Computed values

Formula	Space group	Case	Theory	Average DOS within approximately ±0.4 eV of the Fermi level [states/eV per atom]
B2 cobalt aluminide	Pm-3m, No. 221	platinum dopant on a cobalt site (PtCo), site fraction 1/16	r²SCAN	0.520
ZrTiAu6	C2/m, No. 12	neutral zirconium vacancy defect (VZr), 32-atom simulation cell	r²SCAN	0.607